DFT results

With r²SCAN, we obtain for LaBiAl2O6 (Imm2) (at 600 K) a lattice thermal conductivity within one 100 nm grain (a) of 2.6 W/(m K), a lattice thermal conductivity within one 100 nm grain (b) of 2.5 W/(m K) and a lattice thermal conductivity within one 100 nm grain (c) of 2.3 W/(m K). With HSE06 + spin-orbit coupling, we obtain for holes in Ag3MoO3F3 (R3) a Seebeck coefficient at 600 K (doping 1e+18 per cm³) of 773 μV/K, a Seebeck coefficient at 600 K (doping 1e+19 per cm³) of 575 μV/K, a Seebeck coefficient at 600 K (doping 1e+20 per cm³) of 377 μV/K and a Seebeck coefficient at 600 K (doping 1e+21 per cm³) of 182 μV/K.